Simulation summary

BEEF-vdW run on RuZn2Si(10-10) surface (P63/mmc, No. 194), film thickness 6.9 Å (remark: doubtful: it includes the strain energy of another functional's geometry) finished: E_surf = 1.7 J m⁻²
PBEsol run on CaPtSn (P-62m), (10-10) surface, 12.7 Å film finished: theoretical Eg = 0.0 eV